DFT results

We ran Boltzmann equation in the hybrid HSE06, with Cd's mass set to 24.3 on CdCN2 (R-3m) (temperature: 300, grain: 20, mass of: Cd, mass: 24.3) and found that its average lattice thermal conductivity at 300 K from the Boltzmann transport equation (HSE06, mass of one element changed) is 7.56 W m⁻¹ K⁻¹, its κL along the highest-κL direction with one element's mass modified (BTE, HSE06, 300 K) is 10.23 W m⁻¹ K⁻¹, its smallest eigenvalue of κ_lat (HSE06, phonon BTE, T = 300 K, one element's mass altered) is 6.22 W m⁻¹ K⁻¹, its HSE06 BTE anisotropy factor of κ_lat (max/min over directions) at T = 300 K with the mass of one atomic species changed is 1.64, its isotopically pure κ_lat at 300 K (orientational average, phonon BTE, HSE06, mass substitution on one element) is 7.58 W m⁻¹ K⁻¹ and its average phonon linewidth-to-frequency ratio at 300 K from the HSE06 Boltzmann transport equation with the mass of one element altered is 3.69 %.
When Zn₂MgTe₃ (Cc) (temperature: 300, mass of: Mg, mass: 65.4) is calculated with Boltzmann equation in the hybrid HSE06, with Mg's mass set to 65.4, the average lattice thermal conductivity at 300 K from the Boltzmann transport equation (HSE06, mass of one element changed) is 10.84 W m⁻¹ K⁻¹, the κL along the highest-κL direction with one element's mass modified (BTE, HSE06, 300 K) is 11.51 W m⁻¹ K⁻¹, the smallest eigenvalue of κ_lat (HSE06, phonon BTE, T = 300 K, one element's mass altered) is 10.42 W m⁻¹ K⁻¹, the HSE06 BTE anisotropy factor of κ_lat (max/min over directions) at T = 300 K with the mass of one atomic species changed is 1.10, the isotopically pure κ_lat at 300 K (orientational average, phonon BTE, HSE06, mass substitution on one element) is 11.10 W m⁻¹ K⁻¹ and the average phonon linewidth-to-frequency ratio at 300 K from the HSE06 Boltzmann transport equation with the mass of one element altered is 1.04 %.
When SrSi₆N₈ (Imm2) (temperature: 300, mass of: Sr, mass: 137.3) is calculated with Boltzmann equation in the hybrid HSE06, with Sr's mass set to 137.3, the average lattice thermal conductivity at 300 K from the Boltzmann transport equation (HSE06, mass of one element changed) is 13.37 W m⁻¹ K⁻¹, the isotopically pure κ_lat at 300 K (orientational average, phonon BTE, HSE06, mass substitution on one element) is 13.64 W m⁻¹ K⁻¹, the average phonon linewidth-to-frequency ratio at 300 K from the HSE06 Boltzmann transport equation with the mass of one element altered is 0.81 %, the proportion of lattice thermal conductivity due to interband phonon tunnelling at 300 K (Boltzmann transport, HSE06, modified mass for one element) is 2.62 %, the 4ph share of the total scattering rate of heat-carrying phonons at 300 K (HSE06 phonon BTE, mass substitution on one element) is 9.3 % and the MFP above which phonons carry half of the heat at 300 K (HSE06 Boltzmann transport, mass of one element altered) is 18.9 nm.
When ZrY₂O₅ (Pnma) (temperature: 300, mass of: Zr, mass: 178.5) is calculated with Boltzmann equation in the hybrid HSE06, with Zr's mass set to 178.5, the average lattice thermal conductivity at 300 K from the Boltzmann transport equation (HSE06, mass of one element changed) is 6.70 W m⁻¹ K⁻¹, the κL along the highest-κL direction with one element's mass modified (BTE, HSE06, 300 K) is 7.59 W m⁻¹ K⁻¹, the smallest eigenvalue of κ_lat (HSE06, phonon BTE, T = 300 K, one element's mass altered) is 5.76 W m⁻¹ K⁻¹, the HSE06 BTE anisotropy factor of κ_lat (max/min over directions) at T = 300 K with the mass of one atomic species changed is 1.32, the isotopically pure κ_lat at 300 K (orientational average, phonon BTE, HSE06, mass substitution on one element) is 6.77 W m⁻¹ K⁻¹ and the average phonon linewidth-to-frequency ratio at 300 K from the HSE06 Boltzmann transport equation with the mass of one element altered is 2.05 %.
We ran Boltzmann equation in the hybrid HSE06, with Y's mass set to 27 on YBO₃ (Cmcm) (temperature: 300, mass of: Y, mass: 27.0) and found that its average lattice thermal conductivity at 300 K from the Boltzmann transport equation (HSE06, mass of one element changed) is 9.75 W m⁻¹ K⁻¹, its κL along the highest-κL direction with one element's mass modified (BTE, HSE06, 300 K) is 12.48 W m⁻¹ K⁻¹, its smallest eigenvalue of κ_lat (HSE06, phonon BTE, T = 300 K, one element's mass altered) is 7.57 W m⁻¹ K⁻¹, its HSE06 BTE anisotropy factor of κ_lat (max/min over directions) at T = 300 K with the mass of one atomic species changed is 1.65, its isotopically pure κ_lat at 300 K (orientational average, phonon BTE, HSE06, mass substitution on one element) is 9.79 W m⁻¹ K⁻¹ and its average phonon linewidth-to-frequency ratio at 300 K from the HSE06 Boltzmann transport equation with the mass of one element altered is 1.46 %.
When Ag2MgO4 (I41/amd) (temperature: 300, mass of: Ag, mass: 63.5) is calculated with Boltzmann equation in the hybrid HSE06, with Ag's mass set to 63.5, the average lattice thermal conductivity at 300 K from the Boltzmann transport equation (HSE06, mass of one element changed) is 24.94 W m⁻¹ K⁻¹, the κL along the highest-κL direction with one element's mass modified (BTE, HSE06, 300 K) is 34.88 W m⁻¹ K⁻¹, the smallest eigenvalue of κ_lat (HSE06, phonon BTE, T = 300 K, one element's mass altered) is 5.08 W m⁻¹ K⁻¹, the HSE06 BTE anisotropy factor of κ_lat (max/min over directions) at T = 300 K with the mass of one atomic species changed is 6.87, the isotopically pure κ_lat at 300 K (orientational average, phonon BTE, HSE06, mass substitution on one element) is 25.27 W m⁻¹ K⁻¹ and the average phonon linewidth-to-frequency ratio at 300 K from the HSE06 Boltzmann transport equation with the mass of one element altered is 1.08 %.
We ran Boltzmann equation in the hybrid HSE06, with Rb's mass set to 300 on MoRbSbO₆ (Ima2) (temperature: 300, mass of: Rb, mass: 300.0) and found that its average lattice thermal conductivity at 300 K from the Boltzmann transport equation (HSE06, mass of one element changed) is 1.96 W m⁻¹ K⁻¹, its κL along the highest-κL direction with one element's mass modified (BTE, HSE06, 300 K) is 2.54 W m⁻¹ K⁻¹, its smallest eigenvalue of κ_lat (HSE06, phonon BTE, T = 300 K, one element's mass altered) is 1.39 W m⁻¹ K⁻¹, its HSE06 BTE anisotropy factor of κ_lat (max/min over directions) at T = 300 K with the mass of one atomic species changed is 1.83, its isotopically pure κ_lat at 300 K (orientational average, phonon BTE, HSE06, mass substitution on one element) is 1.97 W m⁻¹ K⁻¹ and its average phonon linewidth-to-frequency ratio at 300 K from the HSE06 Boltzmann transport equation with the mass of one element altered is 2.35 %.
When Mo₂SnO₈ (P2/c) (temperature: 300, mass of: Mo, mass: 183.8) is calculated with Boltzmann equation in the hybrid HSE06, with Mo's mass set to 183.8, the average lattice thermal conductivity at 300 K from the Boltzmann transport equation (HSE06, mass of one element changed) is 5.81 W m⁻¹ K⁻¹, the κL along the highest-κL direction with one element's mass modified (BTE, HSE06, 300 K) is 6.96 W m⁻¹ K⁻¹, the smallest eigenvalue of κ_lat (HSE06, phonon BTE, T = 300 K, one element's mass altered) is 5.00 W m⁻¹ K⁻¹, the HSE06 BTE anisotropy factor of κ_lat (max/min over directions) at T = 300 K with the mass of one atomic species changed is 1.39, the isotopically pure κ_lat at 300 K (orientational average, phonon BTE, HSE06, mass substitution on one element) is 5.90 W m⁻¹ K⁻¹ and the average phonon linewidth-to-frequency ratio at 300 K from the HSE06 Boltzmann transport equation with the mass of one element altered is 1.72 %.